Simulation summary

Eu2MnSi2O7 in P-421m (at 300 K) was studied in r2SCAN+U, where its third-order anharmonic force in classically sampled thermal configurations as a percent of the harmonic force equals 15, its percent 4-phonon contribution to τ⁻¹ of heat-carrying phonons equals 13 and its percentage contribution of tunneling to thermal conductivity equals 32.